crystal & system & method & remark & result \\
\hline
phosphosilicate glass with one P to eight Si (modelled as Si32P4O74) & reaction Si-O + H2 → Si-H + H-O of one molecule with one Si-O bond, at one 1.63 Å bond picked as typical, with the attacked Si bonded to 4 O, and the leaving O to 2 Si at an angle of 130° to the bond & r2SCAN on r2SCAN+rVV10 geometries & the same calculation in r2SCAN+rVV10 missed its lab check on reaction energies; the glass is a bond-switching model & overall reaction energy from the free gas molecule and guest-free glass to the product (negative if downhill) 1.54 eV \\
surface decomposition of CH$_{3}$NC(CH$_{3}$)N* to CH$_{3}$NC(CH$_{2}$)N* + H* on the Al termination of RuAl(100) & - & RPBE//rev-vdW-DF2 & not checked against measurements; the program warned about an electronic state & reaction energy for separately adsorbed reactants and products 0.09 eV \\
decomposition of surface-bound RuOF₂ to surface-bound RuF₂ and oxygen adatom on Ru(0001) & - & r2SCAN+rVV10//rev-vdW-DF2 & this method puts whole depositions too far uphill; may be bound too weakly, as this method favours another spin & reaction energy for separately adsorbed reactants and products -0.64 eV \\
the reaction SiCH3* → CH3* + Si* on Si-terminated tetragonal MoSi2(112) & - & rev-vdW-DF2 & not checked against measurements; the surface itself rearranges & reaction energy for separately adsorbed reactants and products -0.40 eV \\
hydrogen transfer from adsorbed BH$_{2}$OCH(CH$_{2}$N(CH$_{3}$)$_{2}$)(CH$_{3}$) to the Cu(111) surface leaving adsorbed BHOCH(CH$_{2}$N(CH$_{3}$)$_{2}$)(CH$_{3}$) & - & r2SCAN+rVV10//rev-vdW-DF2 & not checked against measurements & reaction energy for separately adsorbed reactants and products -0.05 eV \\
amorphous SiO$_{2}$ with 4.1 OH per 100 Å² of surface & reaction Ru(chd)(CO)3 → Ru(chd)(CO)2* + CO (Ru(chd)(CO)3 = tricarbonyl(1,3-cyclohexadiene)ruthenium), A = 1.45 nm² per cell & ωB97M-V//r2SCAN+rVV10 & not checked against measurements; one patch of a glass that a learned potential made; the slab has a lower form & reaction energy to the adsorbed products, relative to the separated reactants 0.42 eV; reaction energy from the separated reactants to the separated products 0.55 eV; gaseous product desorption energy 0.12 eV \\
bare In0.5Ga0.5As(110) & etch step *AsH2 + *AsH → *As + AsH3(g) (AsH3 forming from AsH2 and a neighbouring AsH; once the site has reacted with 3 HF), 1.46 nm² cell & r2SCAN+rVV10 & not checked against measurements; other bonds change too; the alloy is an ordered stand-in; the initial surface may have a lower form & ΔE to separated products, best site found 1.21 eV \\
(001)-(2×1) surface of Ge, clean away from the reaction site & reaction PH2* → PH* + H* (decomposition of an adsorbed fragment; the group's H moves to a surface Ge atom that is three or more bonds from its site, and its P atom bonds to a surface Sn atom that is bonded to its site) at the two atoms of one dimer (Ge-PH2 and Sn-H), A = 2.56 nm² per surface cell & rev-vdW-DF2//r2SCAN+rVV10 & not checked against measurements & net energy change on reaction, ΔE 0.09 eV \\
the reaction Al(CH2CHCH2)Cl2* → AlCl2* + CH2CHCH2* on Al/Co-terminated CoAl(110) & - & optB88-vdW//rev-vdW-DF2 & this method puts whole depositions too far uphill & reaction energy for separately adsorbed reactants and products -0.09 eV \\
Langmuir–Hinshelwood step cyclo[CH$_{2}$CH$_{2}$CHCHCH$_{2}$CHCHCH](a) + O(a) → cyclo[CH$_{2}$CHCHCHCH$_{2}$CHCHCH](a) + OH(a) over Rh(111) & - & rev-vdW-DF2 & not checked against measurements & reaction energy for separately adsorbed reactants and products -0.14 eV \\
WI$_{4}$* → WI$_{3}$* + I* on the Si-terminated tetragonal WSi$_{2}$(112) surface & - & optB88-vdW//rev-vdW-DF2 & this method puts whole depositions too far uphill; the surface itself rearranges & reaction energy for separately adsorbed reactants and products -1.70 eV \\
*Al(CH$_{3}$)Br → *Al(CH$_{3}$) + *Br on the Al/Sc-terminated Al$_{3}$Sc(111) facet & - & optB88-vdW//rev-vdW-DF2 & this method puts whole depositions too far uphill & reaction energy for separately adsorbed reactants and products -0.03 eV \\
C$_{2}$H$_{2}$* → 2 CH* on Zn-precovered Ir(111) (15.5 Zn/nm²) & in-plane cell area 1.03 nm² & r2SCAN+rVV10//rev-vdW-DF2 & not checked against measurements & reaction energy for separately adsorbed reactants and products 1.92 eV \\
the reaction Mo(NH)Br2* → Mo(HBr)NBr* on Mo/N-terminated β-Mo2N(001) & - & RPBE//rev-vdW-DF2 & this method puts whole depositions too far uphill & reaction energy for separately adsorbed reactants and products 1.54 eV \\
*Hf(CH$_{3}$)$_{2}$ → *Hf(CH$_{2}$)(CH$_{3}$) + *H on the Hf/N-terminated HfN(100) facet & - & optB88-vdW//rev-vdW-DF2 & this method puts whole depositions too far uphill; the program warned about an electronic state & reaction energy for separately adsorbed reactants and products -0.02 eV \\
amorphous Al$_{2}$O$_{3}$ with 7.2 OH per 100 Å² of surface & reaction O-H* + MoO2Cl2 → O-MoO2Cl* + HCl at a full inhibitor layer of iodoethane (bound by EtI + H* → C2H5* + HI; 4.5 per nm²), A = 1.11 nm² per cell & ωB97M-V//r2SCAN+rVV10 & not checked against measurements; one patch of a glass that a learned potential made; the separated products may be too high; the slab has a lower form & reaction energy from the separated reactants to the separated products -0.44 eV \\
step in which adsorbed CH$_{3}$CHC(O)CHCHCCH and adsorbed O react to give adsorbed CH$_{2}$CHC(O)CHCHCCH and adsorbed OH on Mo(110) & - & optB88-vdW//rev-vdW-DF2 & not checked against measurements & reaction energy for separately adsorbed reactants and products 0.58 eV \\
transfer of CH$_{3}$CH(CH$_{3}$)O from adsorbed Al(CH$_{3}$CH(CH$_{3}$)O)Cl to the Al-terminated Al$_{3}$Ti(110) surface leaving adsorbed AlCl & - & RPBE//rev-vdW-DF2 & this method puts whole depositions too far uphill & reaction energy for separately adsorbed reactants and products 0.49 eV \\
clean Si(001)-(2×1) with one Sn substituted at the closest like top-layer site that is not bonded to the reaction site & reaction AsH3(g) → AsH2* + H* (dissociative adsorption) at the two atoms of one dimer (bare Si and bare Si), A = 2.36 nm² per surface cell & r2SCAN+rVV10 & not checked against measurements & E$_{rxn}$ (product vs. separated reactants) -2.46 eV \\
OH- and NH-terminated β-Si$_{3}$N$_{4}$(0001) (6.0 OH/nm², 6.0 NH/nm²) & reaction MoF6 → MoF5* + F* (opening one of the surface's Si-N bonds), A = 1.50 nm² per cell & rev-vdW-DF2//r2SCAN+rVV10 & not checked against measurements; other bonds change too; the slab has a lower form & reaction energy to the adsorbed products, relative to the separated reactants 1.15 eV \\
scission of CH$_{2}$NC(CH$_{3}$)NCH* into CH$_{2}$NC(CH$_{3}$)NC* and H* on the (100) face of the δ phase of Ni$_{2}$Si terminated by Ni (axes b < a < c) & - & rev-vdW-DF2 & not checked against measurements & reaction energy for separately adsorbed reactants and products 0.24 eV \\
the reaction cyclo[C(CH2CH3)(SiCl2)CHCHCHCH]* → (EtCp)* + SiCl2* on Si-terminated IrSi(011) (axes b < a < c) & - & RPBE//rev-vdW-DF2 & not checked against measurements & reaction energy for separately adsorbed reactants and products -0.31 eV \\
amorphous MoO3 with 4.1 OH per nm² (a model of molybdenum's native oxide) & reaction MoF6 → MoF5* + F* (with one of the surface's OH pulled off it and onto the Mo, so that the unit has no bond to the surface), 1.46 nm² cell & rev-vdW-DF2//r2SCAN+rVV10 & not checked against measurements; a product has no bond to the surface, and might desorb; one patch of a glass that a learned potential made & reaction energy to the adsorbed products, relative to the separated reactants -0.49 eV \\
the reaction Ni(tmeda)Cl2* → NiCl2* + tmeda* on Ni/Si-terminated NiSi(111) & tmeda: tetramethylethylenediamine & rev-vdW-DF2 & this method puts whole depositions too far uphill & reaction energy for separately adsorbed reactants and products -1.59 eV \\